Relaxed structures from a DFT study of interstitial H near the interface of orthorhombic Hf0.5Zr0.5O2(100) on amorphous Al2O3

They can include metastable forms and reference structures, such as a clean host or a free molecule. Learned potentials proposed many of the starting structures, and made any amorphous part.

A periodic cell (Al54HHf25O181Zr25, net moment 1 μB), relaxed in HSE06:
286
Lattice="11.3069 0 0 0.0483 11.343 0 0 0 24.4208" pbc="T T T"
O 6.203 1.604 0.1
O 7.108 3.971 0.061
O 3.614 8.179 0.116
O 7.536 8.674 0.105
O 4.48 10.783 0.096
O 1.38 3.399 0.17
O 4.699 4.498 0.233
O 8.627 6.109 0.174
O 10.071 10.077 0.391
O 8.97 2.192 0.491
O 11.133 6.464 0.515
O 1.806 10.997 0.518
Zr 6.405 11.12 0.95
Zr 1.906 1.646 1.136
Zr 4.142 6.389 1.057
Zr 8.865 4.255 1.153
Zr 11.096 8.318 1.232
Hf 1.072 5.07 1.419
Hf 5.535 3.05 1.468
Hf 7.552 7.217 1.508
Hf 3.242 9.737 1.46
Hf 9.862 0.623 1.552
O 3.772 1.835 1.806
O 8.149 10.966 1.963
O 10.643 4.056 2.081
O 1.532 8.616 2.072
O 5.923 6.194 2.241
O 9.444 7.932 2.421
O 0.409 1.151 2.49
O 2.789 5.653 2.52
O 5.08 10.225 2.464
O 7.301 3.421 2.568
O 6.046 1.228 2.71
O 3.851 8.009 2.731
O 1.619 3.41 2.789
O 8.36 5.676 2.802
O 10.548 10.301 2.869
O 0.372 6.423 3.093
O 7.095 8.558 3.102
O 2.642 10.959 3.113
O 9.389 1.783 3.212
O 4.876 3.964 3.216
Zr 4.34 0.641 3.726
Zr 8.791 9.664 3.709
Zr 11.141 2.897 3.781
Zr 2.104 7.437 3.785
Zr 6.587 5.136 3.866
Hf 7.553 1.849 4.082
Hf 3.069 4.09 4.114
Hf 9.879 6.375 4.081
Hf 5.323 8.654 4.085
Hf 0.797 10.904 4.099
O 3.19 2.03 4.633
O 0.941 8.87 4.646
O 7.724 11.123 4.633
O 10.015 4.347 4.675
O 5.457 6.625 4.714
O 0.147 1.288 5.127
O 2.411 5.831 5.117
O 9.212 8.109 5.089
O 4.692 10.395 5.113
O 6.935 3.543 5.188
O 5.807 1.303 5.381
O 1.317 3.546 5.408
O 8.097 5.837 5.393
O 3.55 8.13 5.365
O 10.37 10.378 5.436
O 8.838 2.038 5.829
O 4.347 4.305 5.841
O 11.13 6.584 5.806
O 6.623 8.866 5.807
O 2.096 11.102 5.824
Zr 1.953 1.787 6.407
Zr 8.74 4.088 6.421
Zr 4.218 6.372 6.404
Zr 10.993 8.64 6.396
Zr 6.505 10.905 6.394
Hf 9.974 0.621 6.727
Hf 0.95 5.138 6.718
Hf 7.744 7.426 6.728
Hf 3.261 9.703 6.732
Hf 5.488 2.881 6.752
O 3.779 1.731 7.318
O 10.571 3.982 7.309
O 6.067 6.271 7.276
O 1.523 8.612 7.283
O 8.303 10.836 7.322
O 0.453 1.117 7.731
O 2.716 5.674 7.696
O 7.254 3.423 7.768
O 9.511 7.962 7.765
O 5.04 10.222 7.79
O 6.142 1.157 8.046
O 8.436 5.677 8.006
O 3.902 7.958 7.964
O 10.629 10.219 8.023
O 1.607 3.389 8.055
O 0.356 6.281 8.431
O 9.402 1.769 8.49
O 4.9 3.995 8.494
O 7.158 8.528 8.481
O 2.693 10.813 8.491
Zr 6.615 5.164 9.027
Zr 2.093 7.381 8.958
Zr 4.398 0.566 9.051
Zr 11.117 2.851 9.055
Zr 8.849 9.714 9.08
Hf 0.829 10.806 9.289
Hf 7.604 1.844 9.428
Hf 3.099 3.972 9.382
Hf 9.885 6.391 9.352
Hf 5.352 8.558 9.417
O 5.347 6.546 9.858
O 0.846 8.802 9.859
O 3.212 1.948 9.956
O 10.095 4.368 10.01
O 7.716 11.156 9.996
O 2.395 5.692 10.232
O 0.203 1.179 10.303
O 7.039 3.595 10.344
O 9.34 8.13 10.424
O 4.766 10.307 10.534
O 8.083 5.9 10.571
O 3.27 8.067 10.551
O 10.304 10.445 10.643
O 5.75 1.34 10.724
O 1.313 3.437 10.72
O 6.83 8.843 11.07
O 8.896 2.023 11.167
O 4.369 4.248 11.221
O 11.102 6.61 11.189
O 2.112 10.882 11.176
Zr 1.884 1.507 11.534
Zr 3.975 6.332 11.573
Zr 11.119 8.777 11.637
Zr 8.631 4.148 11.653
H 5.852 7.638 11.716
Zr 6.54 10.847 11.722
Hf 0.782 5.033 11.855
Hf 8.074 7.427 12.003
Hf 3.445 9.463 12.103
Hf 10.023 0.612 12.176
Hf 5.313 2.749 12.215
O 5.999 6.879 12.346
O 10.45 4.119 12.658
O 2.29 5.946 12.725
O 8.459 10.675 12.732
O 3.412 1.986 12.762
O 1.523 8.534 12.805
O 0.393 1.645 12.931
O 7.098 3.388 12.962
O 8.354 5.709 13.115
O 11.153 10.37 13.11
O 6.106 0.895 13.213
O 9.749 8.102 13.156
O 5.272 9.736 13.242
O 3.842 7.662 13.404
O 9.429 1.985 13.909
Al 10.971 2.984 13.95
O 1.364 3.878 13.921
Al 5.667 7.843 13.939
O 7.455 8.231 13.873
O 2.92 10.43 13.878
O 4.414 3.806 14.134
Al 2.101 7.158 14.063
Al 8.7 9.526 14.116
Al 2.888 2.913 14.187
Al 1.243 9.928 14.185
Al 7.921 2.745 14.363
O 0.323 6.388 14.524
O 5.943 6.096 14.747
Al 6.414 0.332 14.845
Al 7.704 5.771 14.758
Al 10.211 7.38 14.787
Al 4.235 9.959 15.02
Al 4.485 5.19 15.183
O 2.768 5.824 15.349
O 1.612 8.443 15.293
O 7.792 10.557 15.288
O 8.093 4.16 15.418
Al 0.971 4.961 15.414
O 10.048 9.078 15.426
O 7.01 1.817 15.494
O 5.269 8.516 15.53
O 2.363 2.111 15.559
O 10.806 3.874 15.595
O 0.806 10.986 15.635
O 8.943 6.614 15.757
O 5.087 11.324 15.822
Al 1.681 0.912 16.515
O 3.254 9.95 16.536
Al 11.043 9.99 16.597
Al 9.37 4.003 16.658
O 4.465 4.917 16.94
Al 6.131 8.157 17.032
Al 2.227 8.651 16.956
Al 8.229 10.312 16.982
Al 7.336 1.994 17.191
O 1.183 5.229 17.231
O 9.086 2.34 17.272
O 6.663 6.465 17.422
O 7.867 8.639 17.352
Al 2.936 5.668 17.477
O 9.833 10.919 17.452
Al 4.355 11.012 17.506
Al 8.568 6.886 17.69
O 7.321 0.306 17.772
O 0.486 1.391 17.753
O 3.097 7.388 17.778
O 0.73 9.175 17.816
O 2.801 0.643 17.866
O 6.453 3.231 17.889
Al 5.951 4.866 17.909
O 5.354 9.432 17.948
O 8.991 5.084 17.998
Al 10.126 1.222 18.193
O 10.342 7.152 18.269
Al 0.227 5.852 18.603
O 5.069 0.319 19.009
Al 1.649 1.084 19.183
O 3.114 5.345 19.3
Al 0.052 8.34 19.314
Al 6.891 0.114 19.483
O 1.222 7.001 19.495
Al 4.997 9.223 19.63
O 5.868 4.947 19.675
O 7.986 6.813 19.725
O 10.182 2.1 19.77
O 1.669 2.839 19.758
O 10.853 4.727 19.776
Al 3.06 7.244 19.766
O 4.997 7.482 19.87
O 3.222 9.201 19.851
Al 9.044 5.138 19.962
O 0.53 11.188 19.99
O 8.746 0.163 20.069
O 9.838 8.905 20.144
O 4.443 2.845 20.344
O 8.122 3.7 20.323
Al 3.043 3.885 20.252
O 6.796 1.642 20.374
Al 0.071 3.19 20.413
Al 6.313 6.464 20.352
O 6.4 10.03 20.373
O 2.765 0.543 20.515
Al 4.444 1.089 20.453
Al 6.272 3.389 20.485
Al 8.587 1.969 20.648
Al 10.242 10.597 20.67
Al 2.056 10.241 20.756
O 0.828 8.94 20.98
Al 8.91 7.702 21.152
O 9.323 5.996 21.569
O 3.041 7.172 21.812
O 2.495 4.299 21.94
O 4.993 0.308 21.978
O 7.743 8.716 22.04
O 0.198 2.758 22.124
O 6.421 6.264 22.088
Al 6.31 10.308 22.123
O 6.23 3.535 22.296
O 8.727 2.07 22.415
Al 0.267 8.121 22.419
O 2.782 10.096 22.425
O 10.292 10.563 22.422
O 0.466 6.364 22.451
O 5.296 8.896 22.565
Al 2.124 5.908 22.652
Al 3.594 8.554 22.809
Al 1.773 2.983 22.92
O 9.863 7.987 22.904
Al 3.629 0.145 23.113
Al 6.595 7.786 23.119
Al 10.058 6.005 23.3
O 2.716 1.605 23.393
Al 7.287 2.509 23.405
Al 10.174 2.475 23.43
Al 6.054 4.992 23.418
Al 8.839 9.581 23.415
O 7.416 10.867 23.409
O 10.034 4.23 23.787
O 0.804 8.943 23.844
Al 0.233 10.68 23.831
O 11.127 1.098 24.24
O 5.92 6.691 24.341
O 2.422 5.832 24.378

A periodic cell (Al54HHf25O181Zr25, net moment 1 μB), relaxed in HSE06:
286
Lattice="11.3069 0 0 0.0483 11.343 0 0 0 24.4208" pbc="T T T"
O 7.119 3.962 0.038
O 6.21 1.599 0.083
O 3.621 8.171 0.108
O 7.543 8.671 0.099
O 4.489 10.777 0.085
O 1.387 3.391 0.163
O 4.708 4.494 0.22
O 8.635 6.102 0.167
O 10.08 10.069 0.383
O 8.995 2.188 0.495
O 11.142 6.46 0.51
O 1.817 10.989 0.504
Zr 6.417 11.113 0.937
Zr 4.151 6.383 1.046
Zr 1.916 1.636 1.123
Zr 8.872 4.246 1.142
Zr 11.106 8.314 1.225
Hf 1.08 5.065 1.408
Hf 3.254 9.731 1.448
Hf 9.874 0.616 1.54
Hf 5.544 3.044 1.451
Hf 7.561 7.21 1.498
O 3.783 1.833 1.79
O 8.16 10.96 1.953
O 10.651 4.06 2.073
O 1.542 8.614 2.066
O 5.931 6.19 2.23
O 9.454 7.923 2.415
O 5.094 10.217 2.446
O 0.418 1.145 2.477
O 7.309 3.417 2.548
O 2.799 5.649 2.511
O 6.058 1.223 2.692
O 3.861 8.005 2.723
O 1.627 3.407 2.78
O 8.369 5.672 2.795
O 10.561 10.289 2.859
O 0.384 6.423 3.089
O 7.109 8.552 3.091
O 2.652 10.961 3.094
O 9.402 1.78 3.2
O 4.885 3.96 3.2
Zr 4.351 0.639 3.707
Zr 8.803 9.656 3.697
Zr 11.147 2.898 3.769
Zr 2.116 7.433 3.775
Zr 6.595 5.131 3.853
Hf 7.565 1.847 4.061
Hf 3.078 4.088 4.099
Hf 9.89 6.37 4.071
Hf 5.337 8.648 4.071
Hf 0.807 10.905 4.08
O 3.203 2.032 4.617
O 0.973 8.873 4.647
O 7.742 11.122 4.615
O 10.023 4.347 4.661
O 5.465 6.617 4.699
O 0.16 1.291 5.106
O 2.424 5.829 5.11
O 9.229 8.106 5.085
O 4.702 10.39 5.08
O 6.947 3.538 5.164
O 5.821 1.298 5.362
O 1.328 3.554 5.403
O 8.106 5.836 5.388
O 3.569 8.12 5.362
O 10.392 10.375 5.426
O 8.857 2.041 5.809
O 4.365 4.307 5.827
O 11.143 6.583 5.804
O 6.647 8.862 5.79
O 2.106 11.11 5.8
Zr 1.963 1.798 6.393
Zr 8.752 4.084 6.409
Zr 4.23 6.356 6.386
Zr 11.015 8.638 6.391
Zr 6.525 10.901 6.368
Hf 9.993 0.627 6.705
Hf 5.501 2.872 6.732
Hf 0.967 5.146 6.719
Hf 7.779 7.428 6.717
Hf 3.244 9.705 6.696
O 3.788 1.731 7.294
O 10.584 3.996 7.296
O 6.075 6.317 7.272
O 1.532 8.598 7.291
O 8.328 10.844 7.3
O 0.467 1.127 7.701
O 7.261 3.417 7.729
O 2.732 5.675 7.697
O 5.04 10.196 7.719
O 9.542 7.961 7.771
O 6.146 1.142 8.026
O 8.446 5.685 8.002
O 3.874 7.952 7.964
O 10.664 10.222 8.018
O 1.622 3.4 8.052
O 9.416 1.767 8.473
O 4.912 3.993 8.478
O 0.385 6.295 8.454
O 7.196 8.558 8.469
O 2.7 10.82 8.461
Zr 4.395 0.572 9.034
Zr 11.127 2.863 9.04
Zr 6.631 5.153 9.017
Zr 2.116 7.38 9.005
Zr 8.886 9.747 9.07
Hf 5.352 8.559 9.258
Hf 0.852 10.822 9.284
Hf 7.618 1.804 9.412
Hf 3.117 3.996 9.373
Hf 9.89 6.4 9.361
O 5.392 6.538 9.828
O 3.22 1.963 9.943
O 0.938 8.806 9.907
O 10.11 4.371 9.996
O 7.702 11.118 9.978
O 2.467 5.737 10.236
O 0.246 1.206 10.254
O 7.091 3.578 10.293
O 9.289 8.143 10.448
O 4.781 10.262 10.369
O 8.102 5.87 10.576
O 10.339 10.451 10.637
O 5.737 1.385 10.709
O 1.337 3.479 10.722
O 3.548 8.065 10.65
O 6.706 8.798 11.076
O 8.908 1.998 11.154
O 4.389 4.257 11.23
O 11.116 6.624 11.182
O 2.118 10.915 11.161
Zr 1.875 1.541 11.529
Zr 8.639 4.103 11.638
Zr 4.088 6.292 11.636
H 6.08 8.214 11.605
Zr 11.112 8.778 11.657
Zr 6.403 10.912 11.743
Hf 0.795 5.049 11.877
Hf 8.047 7.343 12.038
Hf 3.471 9.598 12.099
Hf 9.975 0.581 12.22
Hf 5.292 2.716 12.25
O 5.941 6.916 12.33
O 10.457 4.12 12.642
O 2.342 5.931 12.72
O 3.379 2.016 12.78
O 1.531 8.549 12.797
O 8.454 10.674 12.768
O 0.373 1.64 12.921
O 7.09 3.392 12.946
O 8.356 5.674 13.128
O 11.153 10.361 13.118
O 9.741 8.078 13.155
O 5.274 9.682 13.249
O 6.093 0.968 13.268
O 3.841 7.659 13.442
O 9.408 1.997 13.902
Al 10.961 2.985 13.939
O 1.352 3.888 13.906
Al 5.654 7.802 13.931
O 7.452 8.193 13.882
O 2.917 10.441 13.911
Al 2.125 7.165 14.044
O 4.407 3.813 14.143
Al 8.673 9.507 14.122
Al 2.873 2.935 14.203
Al 1.244 9.916 14.192
Al 7.89 2.741 14.363
O 0.331 6.38 14.49
Al 7.703 5.762 14.776
O 5.947 6.072 14.774
Al 10.221 7.374 14.784
Al 6.415 0.329 14.867
Al 4.239 9.918 15.03
Al 4.484 5.186 15.201
O 1.6 8.428 15.293
O 7.774 10.536 15.305
O 8.082 4.148 15.429
Al 0.967 4.963 15.409
O 2.763 5.809 15.362
O 10.044 9.069 15.424
O 7.013 1.812 15.521
O 5.284 8.491 15.536
O 2.333 2.147 15.577
O 10.802 3.874 15.583
O 0.806 10.981 15.638
O 8.96 6.598 15.758
O 5.079 11.302 15.821
Al 1.675 0.915 16.511
O 3.259 9.917 16.545
Al 11.041 9.981 16.595
Al 9.373 3.995 16.656
O 4.464 4.9 16.953
Al 6.142 8.143 17.034
Al 2.219 8.631 16.957
Al 8.229 10.299 16.992
Al 7.344 1.99 17.212
O 1.171 5.223 17.229
O 9.092 2.335 17.28
O 6.672 6.45 17.425
O 7.877 8.623 17.36
Al 2.928 5.653 17.475
O 9.834 10.911 17.454
Al 4.353 10.992 17.503
Al 8.575 6.875 17.695
O 7.327 0.299 17.78
O 0.485 1.385 17.755
O 3.092 7.371 17.779
O 0.725 9.163 17.814
O 2.8 0.63 17.854
O 6.454 3.218 17.926
Al 5.952 4.857 17.913
O 5.367 9.421 17.947
O 8.997 5.072 17.999
Al 10.128 1.212 18.196
O 10.343 7.14 18.274
Al 0.227 5.841 18.607
O 5.068 0.302 19.007
Al 1.651 1.073 19.176
O 3.108 5.333 19.298
Al 0.053 8.33 19.312
Al 6.892 0.101 19.485
O 1.222 6.991 19.497
Al 4.999 9.214 19.626
O 5.863 4.945 19.677
O 7.99 6.803 19.724
O 10.184 2.086 19.774
O 1.671 2.827 19.755
O 10.855 4.715 19.778
Al 3.061 7.233 19.759
O 3.224 9.191 19.843
O 4.998 7.474 19.867
Al 9.046 5.126 19.961
O 0.533 11.178 19.984
O 8.748 0.152 20.071
O 9.84 8.896 20.141
Al 3.044 3.873 20.246
O 4.443 2.832 20.328
O 8.123 3.688 20.318
Al 6.316 6.46 20.347
Al 4.445 1.078 20.447
O 6.796 1.628 20.377
Al 0.074 3.177 20.41
O 6.403 10.017 20.372
O 2.767 0.532 20.509
Al 6.272 3.378 20.459
Al 8.588 1.958 20.647
Al 2.058 10.231 20.748
Al 10.245 10.587 20.666
O 0.83 8.932 20.976
Al 8.915 7.692 21.148
O 9.327 5.987 21.566
O 3.046 7.163 21.806
O 2.5 4.288 21.935
O 4.996 0.3 21.972
O 7.751 8.709 22.036
O 0.201 2.748 22.121
O 6.429 6.261 22.082
Al 6.313 10.301 22.119
O 6.22 3.534 22.275
O 8.726 2.064 22.414
O 0.472 6.354 22.445
Al 0.274 8.11 22.413
O 2.787 10.087 22.417
O 10.296 10.555 22.417
Al 2.13 5.898 22.643
O 5.301 8.889 22.561
Al 3.599 8.545 22.8
Al 1.776 2.974 22.912
O 9.87 7.978 22.898
Al 3.631 0.136 23.105
Al 6.602 7.782 23.113
Al 10.065 5.998 23.293
O 2.722 1.598 23.385
Al 7.271 2.507 23.373
Al 10.178 2.467 23.426
Al 6.059 4.989 23.403
Al 8.848 9.574 23.406
O 7.423 10.861 23.4
O 10.043 4.224 23.779
O 0.813 8.934 23.837
Al 0.242 10.671 23.82
O 11.137 1.087 24.228
O 5.928 6.686 24.334
O 2.43 5.824 24.37

A periodic cell (Al54HHf25O181Zr25, charge -1), relaxed in HSE06:
286
Lattice="11.3069 0 0 0.0483 11.343 0 0 0 24.4208" pbc="T T T"
O 7.104 3.96 0.045
O 6.191 1.598 0.085
O 3.61 8.172 0.118
O 7.545 8.654 0.094
O 4.473 10.777 0.09
O 1.371 3.39 0.154
O 4.695 4.492 0.222
O 8.624 6.092 0.167
O 10.072 10.061 0.394
O 8.969 2.176 0.489
O 11.128 6.45 0.51
O 1.798 10.987 0.518
Zr 6.397 11.119 0.951
Zr 1.899 1.64 1.128
Zr 8.86 4.237 1.149
Zr 4.138 6.382 1.056
Zr 11.096 8.3 1.233
Hf 1.07 5.059 1.415
Hf 5.528 3.042 1.46
Hf 7.549 7.202 1.501
Hf 3.237 9.732 1.462
Hf 9.86 0.609 1.552
O 3.767 1.825 1.787
O 8.143 10.955 1.955
O 10.642 4.045 2.069
O 1.527 8.61 2.073
O 5.92 6.176 2.228
O 9.441 7.918 2.417
O 0.407 1.138 2.484
O 2.787 5.644 2.518
O 5.076 10.218 2.46
O 7.296 3.411 2.555
O 6.041 1.219 2.696
O 3.844 8.004 2.735
O 1.618 3.398 2.769
O 8.357 5.664 2.788
O 10.536 10.294 2.883
O 0.372 6.418 3.085
O 7.088 8.545 3.089
O 2.639 10.944 3.116
O 9.388 1.777 3.201
O 4.869 3.95 3.202
Zr 4.336 0.632 3.729
Zr 8.78 9.648 3.712
Zr 11.144 2.884 3.774
Zr 2.103 7.431 3.793
Zr 6.582 5.127 3.861
Hf 7.553 1.838 4.076
Hf 3.062 4.084 4.109
Hf 9.876 6.369 4.074
Hf 5.32 8.647 4.092
Hf 0.795 10.887 4.112
O 3.173 2.021 4.611
O 7.732 11.118 4.627
O 10.01 4.336 4.65
O 5.445 6.614 4.695
O 0.951 8.856 4.656
O 0.146 1.28 5.12
O 2.405 5.828 5.12
O 9.213 8.102 5.084
O 4.686 10.389 5.115
O 6.933 3.532 5.176
O 5.805 1.292 5.356
O 1.309 3.548 5.387
O 8.096 5.827 5.363
O 3.564 8.116 5.391
O 10.39 10.36 5.461
O 8.838 2.022 5.817
O 4.344 4.301 5.814
O 11.119 6.574 5.802
O 6.629 8.864 5.782
O 2.094 11.086 5.827
Zr 1.931 1.781 6.403
Zr 8.752 4.08 6.4
Zr 4.228 6.355 6.411
Zr 11.004 8.628 6.434
Zr 6.5 10.901 6.394
Hf 9.956 0.596 6.749
Hf 5.488 2.874 6.738
Hf 0.949 5.144 6.72
Hf 7.763 7.425 6.707
Hf 3.25 9.693 6.759
O 6.08 6.254 7.233
O 3.776 1.729 7.267
O 10.565 4.001 7.286
O 1.535 8.585 7.306
O 8.294 10.802 7.319
O 0.445 1.089 7.73
O 2.73 5.65 7.706
O 7.27 3.419 7.76
O 9.516 7.948 7.76
O 5.054 10.202 7.801
O 6.141 1.165 8.016
O 1.55 3.374 8.005
O 8.459 5.679 7.961
O 3.905 7.947 8.027
O 10.617 10.194 8.068
O 4.905 3.991 8.443
O 0.395 6.305 8.442
O 7.146 8.488 8.431
O 9.392 1.778 8.464
O 2.693 10.793 8.489
Zr 4.396 0.588 9.05
Zr 6.67 5.147 8.978
Zr 11.076 2.86 9.064
Zr 2.143 7.386 9.053
Zr 8.781 9.698 9.138
Hf 3.063 3.989 9.279
Hf 9.903 6.388 9.348
Hf 0.823 10.823 9.3
Hf 7.592 1.889 9.434
Hf 5.377 8.583 9.449
O 3.104 1.917 9.823
O 5.403 6.49 9.82
O 10.017 4.37 9.935
O 0.975 8.82 9.928
O 7.748 11.244 9.968
O 2.455 5.726 10.244
O 0.192 1.194 10.308
O 6.998 3.628 10.373
O 9.361 8.105 10.416
O 8.068 5.926 10.532
O 4.771 10.348 10.505
O 10.323 10.429 10.648
O 5.732 1.402 10.689
O 1.275 3.509 10.698
O 3.587 8.044 10.712
O 6.93 9.005 10.895
O 4.134 4.055 11.044
O 8.94 2.067 11.132
O 11.201 6.606 11.177
O 2.131 10.937 11.189
Zr 1.919 1.582 11.504
Zr 4.274 6.06 11.56
Zr 8.656 4.202 11.66
Zr 11.094 8.768 11.653
Zr 6.515 10.961 11.703
Hf 0.95 5.116 11.92
Hf 7.871 7.481 11.948
Hf 3.412 9.557 12.132
Hf 10.047 0.649 12.153
Hf 5.372 2.938 12.247
O 5.822 7.161 12.305
H 5.632 4.87 12.392
O 10.51 4.187 12.614
O 3.429 2.038 12.733
O 8.459 10.749 12.7
O 2.561 6.047 12.757
O 1.531 8.569 12.802
O 0.434 1.687 12.905
O 7.267 3.318 12.951
O 8.279 5.759 13.071
O 9.714 8.111 13.112
O 5.26 9.875 13.142
O 11.127 10.385 13.115
O 6.118 0.988 13.202
O 3.783 8.075 13.84
O 7.445 8.307 13.811
O 9.512 1.977 13.924
Al 11.008 3.031 13.899
O 1.421 3.945 13.869
Al 5.67 7.906 13.928
O 2.862 10.549 13.886
Al 2.15 7.258 14.087
Al 8.701 9.573 14.064
Al 2.903 2.902 14.181
O 4.429 3.777 14.204
Al 1.215 9.986 14.189
Al 7.987 2.691 14.378
O 0.356 6.401 14.424
Al 7.693 5.764 14.728
Al 10.217 7.399 14.72
Al 6.362 0.338 14.818
O 5.935 6.132 14.753
Al 4.194 9.839 14.954
Al 4.492 5.21 15.189
O 1.455 8.483 15.328
O 7.793 10.595 15.256
O 8.109 4.157 15.393
Al 0.999 5 15.386
O 2.771 5.852 15.385
O 10.017 9.091 15.404
O 7.011 1.806 15.495
O 10.835 3.917 15.548
O 5.494 8.637 15.532
O 2.291 2.192 15.569
O 0.781 11.022 15.646
O 8.962 6.612 15.712
O 5.025 11.302 15.768
Al 1.661 0.943 16.497
O 3.278 9.843 16.508
Al 9.397 4.026 16.617
Al 11.048 9.964 16.575
O 4.482 4.939 16.948
Al 8.256 10.328 16.935
Al 6.21 8.185 17.036
Al 2.182 8.63 16.962
Al 7.348 2 17.18
O 9.105 2.358 17.225
O 1.171 5.238 17.22
O 6.704 6.476 17.419
O 7.931 8.657 17.371
O 9.856 10.932 17.434
Al 4.354 10.963 17.448
Al 2.932 5.663 17.467
Al 8.601 6.888 17.657
O 7.356 0.312 17.767
O 2.781 0.58 17.82
O 0.5 1.43 17.758
O 3.058 7.377 17.794
O 0.714 9.184 17.842
O 6.475 3.241 17.889
Al 5.975 4.879 17.899
O 9.014 5.085 17.976
O 5.37 9.412 17.96
Al 10.138 1.241 18.139
O 10.351 7.146 18.267
Al 0.224 5.837 18.604
O 5.067 0.317 18.958
Al 1.659 1.056 19.164
O 3.098 5.326 19.295
Al 0.048 8.329 19.323
Al 6.882 0.091 19.46
O 1.205 6.981 19.519
Al 4.982 9.199 19.627
O 10.154 2.064 19.745
O 5.868 4.945 19.665
O 7.988 6.797 19.733
O 1.666 2.81 19.762
O 10.848 4.697 19.766
Al 3.045 7.226 19.764
O 4.985 7.461 19.877
O 3.212 9.178 19.854
Al 9.04 5.124 19.954
O 0.532 11.184 19.999
O 8.709 0.128 20.118
Al 3.032 3.867 20.245
O 9.838 8.891 20.151
O 4.437 2.834 20.324
O 8.119 3.682 20.31
Al 6.313 6.457 20.35
Al 4.463 1.073 20.421
O 6.772 1.628 20.353
Al 0.054 3.15 20.392
O 6.371 10.024 20.371
O 2.784 0.518 20.484
Al 6.265 3.381 20.46
Al 8.566 1.939 20.64
Al 10.233 10.589 20.671
Al 2.053 10.231 20.752
O 0.827 8.932 20.986
Al 8.908 7.687 21.151
O 9.327 5.978 21.565
O 3.038 7.159 21.819
O 2.486 4.284 21.935
O 4.994 0.306 21.968
O 7.739 8.709 22.031
O 0.179 2.733 22.108
O 6.423 6.257 22.086
Al 6.308 10.301 22.118
O 6.217 3.532 22.277
O 8.709 2.059 22.408
Al 0.263 8.108 22.418
O 2.781 10.091 22.421
O 10.291 10.549 22.425
O 0.463 6.35 22.452
O 5.293 8.889 22.568
Al 2.12 5.893 22.651
Al 3.59 8.546 22.81
Al 1.755 2.965 22.904
O 9.858 7.973 22.9
Al 3.631 0.14 23.102
Al 6.594 7.78 23.115
Al 10.055 5.988 23.295
O 2.702 1.591 23.378
Al 7.266 2.503 23.385
Al 10.159 2.457 23.424
Al 6.048 4.986 23.41
Al 8.838 9.57 23.411
O 7.411 10.854 23.41
O 10.028 4.212 23.778
O 0.803 8.927 23.844
Al 0.233 10.666 23.832
O 11.121 1.085 24.235
O 5.913 6.685 24.335
O 2.419 5.822 24.377
